Simulation summary

[r²SCAN] NiTeO4 (P2/c, no. 13): volume per atom = 10.8 Å³/atom
[Eliashberg theory (on r²SCAN's linear response, with PBEsol's spin-orbit correction)] Sc2Mg3Os (P4/mmm): γ (r2SCAN, with SOC correction if any) = 6.65 mJ/(mol K²), T_c (anisotropic Eliashberg, r2SCAN, any SOC correction included) = 0.0 K, electron-phonon coupling parameter λ_el-ph = 0.22, T_c (isotropic Migdal–Eliashberg) = 0.0 K, electron–phonon coupling constant times mean square phonon energy (r2SCAN, including any spin–orbit correction) = 125 meV², α²F-weighted log-average phonon energy from r2SCAN, including any correction for SOC = 19.3 meV
[r²SCAN] Co2MnGe (Fm-3m, no. 225): mean interband contribution to Im ε between 800 and 2500 nm = 10.7, mean absorption cross section per unit volume of a small sphere in water at wavelengths from 700 to 1350 nm = 8.8 μm² per μm³, mean absorption cross section per unit volume of a small sphere in water at wavelengths from 400 to 700 nm = 7.2 μm² per μm³
[the bands' velocities (r²SCAN, with PBEsol's spin-orbit correction)] TaW (Cmmm, no. 65): ħω_p (r2SCAN, incl. any SOC correction) = 7.48 eV
[r²SCAN] ε-VO(PO4) (Cc, no. 9): static ε_r = 12.2
[Meep, on r²SCAN with the gap of HSE06] Y3VO6 (Cmc21, no. 36): WGP extinction ratio at 193 nm = 4.4 dB, wire-grid transmittance T at λ = 193 nm = 73 %
[PBEsol against the same mixture relaxed again] RhCu2Ga7 (P4/mnc, no. 128), compare: mixture: formation energy with respect to competing phases (PBEsol) = 11 meV atom⁻¹
[Boltzmann equation in PET-MAD, on a structure that the potential relaxed and DFT didn't] K3GeTe3 (P21/c, no. 14), temperature: 300: average phonon linewidth as a percentage of frequency at 300 K from a BTE calculation with a machine learning potential (MLP) = 8.50 %